Calculated properties

crystal	symmetry	system	expt.	functional	result
YCo(CN)6	P63/mmc	interstitial Ag	-	r²SCAN	Ag–host binding energy for a single guest atom -2.54 eV; effective volume of one added silver atom -1.0 Å3; Ag-induced change in net cell magnetic moment (one atom added) 1 Bohr magnetons
Hf₃InRu₄	R-3m, #166	-	-	r²SCAN	calculated band gap 0.00 eV
Tl7AlSb8	F-43m	-	-	r2SCAN+rVV10	ρ 7.07 g/cm^3; E_hull (compound itself excluded from the hull) 145 meV/atom; cohesive energy (E_coh) 2.57 eV atom⁻¹; density of states at the Fermi energy 0.04 per eV per atom
ordered Mg₀.₂Hg₀.₈S	I-4m2, #119	-	-	HSE06	calculated band gap 0.96 eV
La₂MgNi₉	R3m, #160	(02-21) surface plane	-	r²SCAN	surface energy σ 1.62 J/m^2
Cu2HgSiTe3S	Cm	-	-	r2SCAN+rVV10	G-modulus 24 GPa; Young's modulus 64 GPa
Re3Se4Cl	P-1	-	band gap 1.58 eV (electronic gap, exfoliated multilayer flakes)	r2SCAN+rVV10	calculated band gap 1.29 eV
InLa₂Rh₂	P4/mbm, #127	-	-	r²SCAN	bulk modulus B0 85 GPa